Simulation summary

Formula & Case & Functional & Remark & Bond length Rh-H [Å] & Shortest bond length Rh-Rh [Å] & Longest bond length Rh-Rh [Å] \\
\hline
bare Rh(111) slab & surface Rh atom (bonded to 2 H and 9 Rh; 0.2 Å above the adsorbate-free surface's top heavy atom) beside intact adsorbed H2, coverage 1.01 per nm² & r²SCAN+rVV10 & partly dissociated, with a bond stretched by over 18%; at best metastable, as a reacted form is lower & 1.63 & 2.70 & 2.77 \\